Simulation summary

At the strained cells' stresses (r2SCAN) level, BaSe2S [#4] (temperature: 900, bands: hse06, carriers: electrons, doping: 19) shows a longitudinal modulus M passed to AMSET of 65 GPa. At the r²SCAN level, AgCd2InSe4 (silver cadmium indium selenide) [#121] shows a G of 14 GPa and a tensile modulus of 39 GPa. According to phonons alone in r2SCAN, at 300 K, MoN (molybdenum nitride) [#194] has an electron mean free path λ at room temperature (r2SCAN, with any SOC correction) of 4.5 nm and a resistivity due to electron-phonon scattering at room temperature of 18.79 uOhm cm. According to r²SCAN, the (01-15) surface plane of intermetallic Mg2IrCu3 [#166] has a work function of 4.22 eV. According to perturbation theory (r2SCAN), CuMg2InSe4 (copper magnesium indium selenide) [#121] (temperature: 600, bands: hse06, carriers: holes, doping: 19) has an electronic dielectric constant supplied to AMSET of 6.4. At the r²SCAN level, Ge2WO5 [P21/c] shows a volume per atom of 16.8 Å³/atom. At the HSE06 level, ScInB2O6 [#148] (temperature: 300) shows a highest principal lattice thermal conductivity at room temperature from the Peierls–Boltzmann equation with the HSE06 hybrid functional of 14.03 W/m-K, an average isotopically pure lattice thermal conductivity at room temperature (BTE, HSE06) of 13.52 W/m-K, a four-phonon scattering rate normalized to the total rate for heat-carrying phonons at room temperature (BTE at the HSE06 level) of 3.7 %, a κ-weighted median phonon MFP (HSE06, BTE, 300 K) of 51.6 nm, a lattice thermal conductivity along the a axis at room temperature from the Boltzmann transport equation with HSE06 of 14.03 W/m-K and a phononic thermal conductivity κph parallel to the crystallographic b axis at room temperature from the BTE at the HSE06 level of 14.03 W/m-K. At the HSE06 level, PbGeO4 [#82] (remark: relaxed again to a c axis 9% longer than its try's) shows a highest Γ-point phonon frequency without LO–TO splitting (HSE06) of 838 1/cm, an IR intensity of the strongest mode (HSE06) of 1699 km/mol per formula unit, a total IR intensity per unit volume (HSE06) of 32.66 km/mol per Å³, a strongest IR line intensity normalized to the sum of all IR intensities, calculated with HSE06 of 44 % and a ν (strongest IR line, HSE06) of 771 1/cm. According to HSE06, defect chalcopyrite Ga2CoS4 has a theoretical lowest direct bandgap of 3.25 eV and a theoretical band gap including spin-orbit coupling of 3.09 eV. At the r2SCAN+rVV10 level, intermetallic SnBi [#119] shows a volume per atom of 30.4 Å³/atom. At the r2SCAN, from the optical spectrum level, Ru3Si7 (ruthenium silicide) [#229] shows a free-carrier plasma frequency ωp of 2.99 eV. According to Boltzmann equation in r2SCAN, with Pb's mass set to 72.6, BeZnPb2As4 (beryllium zinc lead arsenide) [#82] (temperature: 300, mass of: Pb, mass: 72.6) (remark: without scattering by electrons) has a κl,b (300 K, BTE, r2SCAN, mass substitution on one element) of 15.16 W/m-K and a r²SCAN Boltzmann transport lattice thermal conductivity κ_lat along c at room temperature with an artificial mass for one element of 13.38 W/m-K.